Computed values

InGa4As5 in R3m / r2SCAN meta-GGA / lattice constant a: 4.068 Å / lattice constant c: 49.98 Å / density: 5.344 g/cm³ / mean distance to the nearest neighbour: 2.466 Å
Nb2AsP in Pmc21 / PET-OMAD-S (machine-learned potential) (remark: without LO-TO splitting) / highest zone-center phonon: 356 cm⁻¹
AlZrZnSn in Pmmm, No. 47 / PET-MAD-S 1.6 (machine-learned potential) / shear modulus (Hill average): 42.95 GPa / Young's modulus (Hill average): 111.6 GPa / Poisson's ratio (Hill average): 0.299 / longitudinal speed of sound in a polycrystal: 4.712 km/s / transverse speed of sound in a polycrystal: 2.524 km/s / elastic Debye temperature: 316.7 K
Pd₂InF₈ in C2/m, No. 12, +1% [010] uniaxial strain / DFT (PBEsol) / lowest optical phonon at the zone centre (negative if imaginary): 56.84 cm⁻¹
PbSnSSe in R3̄m, No. 166 / r2SCAN meta-GGA / volume: 26.9 Å³ per atom
KAgF₂ in P6₃/mmc, No. 194, ε_biax = -3% in the (112̄0) plane / DFT (PBEsol) / mean electronic relative permittivity: 2.821 / long-wavelength refractive index (mean over directions): 1.680
Cu2NiIn in P4/mmm / HSE06 hybrid DFT / bulk modulus: 126 GPa
LuScB₂O₆ in R3̄, No. 148, +1% strain along the [0001] axis, no transverse cell relaxation / HSE06+BSE (remark: doubtful) / binding energy of the lowest direct exciton: 1.002 eV / energy of the lowest bright exciton: 5.542 eV / refractive index at 589 nm with excitons: 1.913
K₄Pb₂Bi₃Sb in Cm, No. 8 / PET-MAD-S 1.6 (machine-learned potential) / formation energy: -0.35 eV per atom
ZrRhPt in P6₃/mmc, No. 194 / HSE12s / calculated band gap: 0.00 eV
KAgZrF₆ in P312, No. 149 / BLYP / calculated band gap: 3.44 eV
PtAgCuAl3 in Pmm2 / vdW-DF-cx / calculated band gap: 0.00 eV